DFT results

Bi2Mg2Ca (space group P-3m1, trigonal), constrained to the CaMg2Sb2 lattice by WC => C33 74.52 GPa, C44 32.72 GPa, ν_VRH 0.266, longitudinal wave speed cL in a polycrystal 3.790 km s⁻¹, polycrystalline transverse sound velocity 2.141 km s⁻¹, Debye temperature from elastic constants 233.1 K
CuBa2Se3 (space group P-6, hexagonal) by SevenNet-l3i5 (machine-learned potential) => C44 0.87 GPa, ν_VRH 0.459, longitudinal wave speed cL in a polycrystal 2.715 km s⁻¹, polycrystalline transverse sound velocity 0.750 km s⁻¹, Debye temperature from elastic constants 74.65 K
rhombohedral GeTe by PET-OMat-S (machine-learned potential) (remark: doubtful: it includes the strain energy of another functional's geometry) => formation enthalpy -0.10 eV/atom; vs experiment: formation enthalpy = -33.5 kJ/mol
ZrTiN2 (space group C2/m), -3% uniaxial strain along [001] by r2SCAN => D(E) averaged from about 0.4 eV below to about 0.4 eV above EF 0.378 states/eV per atom, strain energy 12.51 meV atom⁻¹, σ (uniaxial, tension positive) -12.32 GPa
2H-WSe2 (space group P63/mmc, hexagonal), -3% biaxial (0001) strain at constant perpendicular cell length by LDA => electron effective mass m* 0.35 m_e
La2Si2O7 (space group Fd-3m, cubic) by PBE => formation enthalpy -2.82 eV/atom
SnZrSe4, 2D sheet, uniaxial strain of +2.4% in the sheet plane, transverse to the shortest primitive vector by PBEsol => workfunction 5.81 eV
Ga2AlAs3 (space group Imm2), +1% biaxial strain in the (001) plane by HSE06@PBE => computed min. direct gap 1.554 eV